Calculated properties

When a surface O atom (bonded to H and 2 Hf, and to Hf of the adsorbate; donating an H bond to O; 2.5 Å below the adsorbate-free surface's top heavy atom) beside intact adsorbed HfF4 on amorphous HfO2 with 6.7 OH per nm² (coverage 0.84 per nm²) is calculated with HSE06 ΔSCF on r²SCAN+rVV10 geometries (remark: its lab check passed, but had no case like this; one small patch, and a learned potential made the glass), the EB(O 1s) (adsorbate-free surface E_vac = 0, calibrated to one experimental line) is 535.72 eV and the ΔBE(O 1s) vs. the substrate peak is 1.37 eV.